{"formula": "Ca2SnGeN4", "sg": "No. 31", "xc": "DFT-r2SCAN", "nearest neighbours (Ge–N) [Å]": 1.85, "nearest neighbours (Sn–N) [Å]": 2.02, "nearest neighbours (Ca–N) [Å]": 2.26}
{"formula": "Rb3La2YTe6", "sg": "C2/m", "xc": "r2SCAN+rVV10", "nearest neighbours (Y–Te) [Å]": 3.12, "nearest neighbours (La–Te) [Å]": 3.23, "nearest neighbours (Rb–Te) [Å]": 3.61}
{"formula": "SrZrSi2O7", "sg": "No. 5", "xc": "DFT-r2SCAN", "nearest neighbours (Si–O) [Å]": 1.61, "nearest neighbours (Zr–O) [Å]": 2.06, "nearest neighbours (Sr–O) [Å]": 2.40}
{"formula": "CsAuSiSe3", "sg": "No. 12", "xc": "r2SCAN+rVV10", "nearest neighbours (Si–Se) [Å]": 2.26, "nearest neighbours (Au–Se) [Å]": 2.42, "nearest neighbours (Cs–Se) [Å]": 3.74}
{"formula": "FeRuPtAl", "sg": "No. 216", "xc": "DFT-r2SCAN", "nearest neighbours (Fe–Pt) [Å]": 2.61, "nearest neighbours (Fe–Ru) [Å]": 2.61, "nearest neighbours (Ru–Al) [Å]": 2.61}
{"formula": "LaAc3Cr4O12", "sg": "No. 6", "xc": "r2SCAN+U", "nearest neighbours (Cr–O) [Å]": 1.96, "nearest neighbours (La–O) [Å]": 2.47, "nearest neighbours (Ac–O) [Å]": 2.56}
{"formula": "AgIn2Al", "sg": "No. 160", "xc": "DFT-r2SCAN", "nearest neighbours (Ag–Al) [Å]": 2.68, "nearest neighbours (In–Al) [Å]": 2.94, "nearest neighbours (Ag–In) [Å]": 2.95}
{"formula": "Cs2CdP2O7", "sg": "No. 62", "xc": "DFT-r2SCAN", "nearest neighbours (P–O) [Å]": 1.50, "nearest neighbours (Cd–O) [Å]": 2.18, "nearest neighbours (Cs–O) [Å]": 2.90}
{"formula": "LiSrSmS3", "sg": "C2/m", "xc": "DFT-r2SCAN", "nearest neighbours (Li–S) [Å]": 2.50, "nearest neighbours (Sm–S) [Å]": 2.76, "nearest neighbours (Sr–S) [Å]": 2.99}
{"formula": "BaCu6Sn2", "sg": "P4/mmm", "xc": "DFT-r2SCAN", "nearest neighbours (Cu–Cu) [Å]": 2.50, "nearest neighbours (Cu–Sn) [Å]": 2.62, "nearest neighbours (Ba–Sn) [Å]": 3.51}
{"formula": "K2MnSnBr6", "sg": "R-3", "xc": "r2SCAN+U+rVV10", "nearest neighbours (Mn–Br) [Å]": 2.68, "nearest neighbours (Sn–Br) [Å]": 2.94, "nearest neighbours (K–Br) [Å]": 3.24}
{"formula": "Na2YPuO6", "sg": "No. 146", "xc": "DFT-r2SCAN", "nearest neighbours (Pu–O) [Å]": 2.00, "nearest neighbours (Y–O) [Å]": 2.23, "nearest neighbours (Na–O) [Å]": 2.34}
{"formula": "Sr3NbN3", "sg": "No. 176", "xc": "DFT-r2SCAN", "nearest neighbours (Nb–N) [Å]": 1.94, "nearest neighbours (Sr–N) [Å]": 2.58}
{"formula": "Li2CaCeCl8", "sg": "No. 2", "xc": "r2SCAN+rVV10", "nearest neighbours (Li–Cl) [Å]": 2.32, "nearest neighbours (Ce–Cl) [Å]": 2.58, "nearest neighbours (Ca–Cl) [Å]": 2.67}
{"formula": "YAg2GaS4", "sg": "No. 1", "xc": "DFT-r2SCAN", "nearest neighbours (Ga–S) [Å]": 2.26, "nearest neighbours (Ag–S) [Å]": 2.45, "nearest neighbours (Y–S) [Å]": 2.60}
{"formula": "PbPa2MoO8", "sg": "No. 65", "xc": "DFT-r2SCAN", "nearest neighbours (Mo–O) [Å]": 2.01, "nearest neighbours (Pa–O) [Å]": 2.15, "nearest neighbours (Pb–O) [Å]": 2.37}